Calculated properties

LiPtAl2 (Fm-3m), neutral vacant Al site, 32-atom supercell, referenced to the pure elements / r²SCAN (remark: doubtful) / E_f 1.75 eV
NdY (11-20) (R-3m), t_film = 3.6 Å / GGA-PBE (remark: not the ground state) / density of states N(E) averaged over approximately EF ± 0.2 eV 3.532 states/eV per atom / spin polarization P close to the Fermi level 47.89 % / maximum spin magnetic moment on a single atom 3.457 μ_B
BSb (F-43m) / PET-OMat-S+D3(BJ) (machine-learned potential) / highest Γ-point phonon frequency of the simulation cell 645.5 cm^-1
BaSi2 (11-20) (P6/mmm), t_film = 10.2 Å / GGA-PBE / electron work function 3.07 eV
YIn2GaO6 (R3), neutral Ga self-interstitial, 40-atom supercell, referenced to the pure elements / PET-OMat-S (machine-learned potential) / E_f 3.32 eV
CdHg2SeTe2 (P3m1), neutral Se antisite on the Te site (next to 1 Cd and 3 Hg), 24-atom supercell, referenced to the pure elements / GGA-PBE / E_f -0.13 eV
ZrTaB2 (R-3m) / GGA-PBE / cell length a 3.344 Å / length of lattice vector c 16.51 Å
HfZrNbGeO8 (P222) / revTPSS (remark: doubtful: it includes the strain energy of another functional's geometry) / E_f -2.79 eV per atom
CoAl (R-3m), (10-10) surface, 4.6 Å film / GGA-PBEsol / net magnetic moment μ 0.40 μB per atom
PtNi3GeSi (P3m1), Pd on the Pt site (10-fold site), x_Pd = 25% / PW91 / density of states N(E) averaged over approximately EF ± 0.4 eV 0.489 states/eV per atom
FePt2Ag (C2/m) / r²SCAN / density of states N(E) averaged over approximately EF ± 0.4 eV 0.602 states/eV per atom / spin polarization P close to the Fermi level -52.86 % / maximum spin magnetic moment on a single atom 3.494 μ_B
SnPbSeTe (100) (P4/nmm), t_film = 4.4 Å / LAK (remark: doubtful: it includes the strain energy of another functional's geometry) / surface formation energy 0.13 J/m²